DFT-PBEsol gives a (100) slab of TiCoSi (space group Pnma) (d_slab = 12.1 Å) a DOS within ~0.2 eV of EF of 0.918 states/eV per atom.
DFT-PBE predicts that a (010) slab of CoNiGe2 (space group Pmn21) (d_slab = 15.8 Å) has a DOS within ~0.2 eV of EF of 0.661 states/eV per atom.
DFT (LDA) predicts that the (100) surface of NbTi (space group Cmmm) (8.1 Å film) has a DOS within ~0.2 eV of EF of 1.298 states/eV per atom.
DFT-PBEsol gives WGeSi (space group I4mm) a DOS within ~0.2 eV of EF of 0.161 states/eV per atom, an average Fermi velocity of 4.936 10⁵ m/s, a G_VRH of 166.8 GPa, a VRH Young's modulus of 396.0 GPa, a C11 of 384.8 GPa and a C12 of 135.1 GPa.
DFT-PBE gives a (10-11) slab of Fe2Ni (space group P-3m1) (d_slab = 5.9 Å) a DOS within ~0.2 eV of EF of 1.073 states/eV per atom, a spin polarisation near the Fermi level of -70.04 % and a maximum site-projected spin moment of 2.841 μB.
DFT-PBEsol predicts that a (110) surface slab of cobalt (Co) (thickness ~9 Å, Pd replacing the outermost Co atoms) has a DOS within ~0.2 eV of EF of 1.101 states/eV per atom, a spin polarisation near the Fermi level of -66.62 % and a maximum site-projected spin moment of 1.779 μB.
DFT-PBE predicts that a (110) slab of D03 Cu3Al (d_slab = 4.1 Å) has a DOS within ~0.2 eV of EF of 0.433 states/eV per atom.
DFT (LDA) gives a (001) slab of C49 titanium disilicide (d_slab = 3.6 Å) a DOS within ~0.2 eV of EF of 0.769 states/eV per atom.
PBE+D3(BJ) gives the (11-20) surface of GeSiCSn (space group P3m1) (5.6 Å film) a DOS within ~0.2 eV of EF of 0.361 states/eV per atom.
rev-vdW-DF2 predicts that a (110) slab of CsCl-type NiMn (d_slab = 10.3 Å) has a DOS within ~0.2 eV of EF of 0.612 states/eV per atom, a spin polarisation near the Fermi level of -32.60 % and a maximum site-projected spin moment of 3.692 μB.
DFT (LDA) predicts that ZrPtSi2 (space group Pmn21) has a DOS within ~0.2 eV of EF of 0.268 states/eV per atom.
SCAN gives an atomically thin sheet of hafnium ditelluride (HfTe2) (space group P-3m1) (number of layers: 4) a DOS within ~0.2 eV of EF of 0.239 states/eV per atom.